First-principles data

## gas-phase reaction AlH2(OtBu) → AlH2 + OtBu
PBE0-D3(BJ) results
Al-O bond length to the leaving ligand in the reactant: 1.685 Å
overall Wiberg-Mayer bond order between the leaving ligand and the rest of the complex: 0.85
relaxed bond stiffness (inverse compliance) of the bond being cleaved: 400 N/m
sum of Bader atomic charges over the leaving ligand in the reactant: -0.84 e
electronic dissociation energy to frozen fragments: 481 kJ mol⁻¹

## ordered Hf0.5Zr0.5O2 (Pc, #7), point defect N_i, polar orthorhombic phase, Hf and Zr in alternate (001) planes, charge +2, spin 1/2, about C1 symmetry, nucleus: Hf with 7 O at 1.97 to 2.27 Å and 1 N at 2.37 Å, 2.37 Å from the atom with the most spin
DD-PBE0 on HSE06 geometries results
Voronoi spin population of the atom: 0.015 electrons